W (Im-3m), ordered alloy with As on 1 of 16 W sites, neutral W15As cell of symmetry Pm-3m, in tension along [100], other stresses relaxed by r2SCAN → ε$_{trans}$ along [010] at ε$_{axial}$ = +1% -0.3 %, ε$_{trans}$ along [010] at ε$_{axial}$ = +2.5% -0.8 %, ε$_{trans}$ along [010] at ε$_{axial}$ = +5% -1.5 %, ε$_{trans}$ along [010] at ε$_{axial}$ = +7.5% -2.3 %, ε$_{trans}$ along [010] at ε$_{axial}$ = +10% -3.1 %, ε$_{trans}$ along [010] at ε$_{axial}$ = +12.5% -3.9 %
cubic elemental ruthenium (Ru) (Fm$\bar{3}$m), compressed along the [100] axis, cell otherwise free to relax by r2SCAN (remark: run without spin, though a magnetic state lies lower at the highest stress; past the first instability in r2SCAN) → lateral strain in the [010] direction at 16% axial compression 7.8 %
hexagonal vanadium aluminium carbide (V$_2$AlC) (P6$_3$/mmc), Mn+1AXn (MAX) phase, pulled along [0001], remaining stress components fully relaxed by r2SCAN → transverse strain ε$_⊥$ orthogonal to [2$\bar{1}$$\bar{1}$0] and the load under an applied tensile strain of 1% -0.2 %, transverse strain ε$_⊥$ orthogonal to [2$\bar{1}$$\bar{1}$0] and the load under an applied tensile strain of 2.5% -0.5 %, transverse strain ε$_⊥$ orthogonal to [2$\bar{1}$$\bar{1}$0] and the load under an applied tensile strain of 5% -1.0 %, transverse strain ε$_⊥$ orthogonal to [2$\bar{1}$$\bar{1}$0] and the load under an applied tensile strain of 7.5% -1.3 %, transverse strain ε$_⊥$ orthogonal to [2$\bar{1}$$\bar{1}$0] and the load under an applied tensile strain of 10% -1.6 %, transverse strain ε$_⊥$ orthogonal to [2$\bar{1}$$\bar{1}$0] and the load under an applied tensile strain of 12.5% -1.8 %
tetragonal tin(IV) oxide (SnO$_2$) (P4$_2$/mnm), rutile type, tensile loading in the [110] direction, transverse and shear stresses relaxed by r2SCAN (remark: past the first instability in r2SCAN) → ε$_{trans}$ along [001] at ε$_{axial}$ = +10% -2.7 %, ε$_{trans}$ along [001] at ε$_{axial}$ = +12.5% -3.2 %, ε$_{trans}$ along [001] at ε$_{axial}$ = +15% -3.5 %, ε$_{trans}$ along [001] at ε$_{axial}$ = +17.5% -3.8 %, ε$_{trans}$ along [001] at ε$_{axial}$ = +20% -4.0 %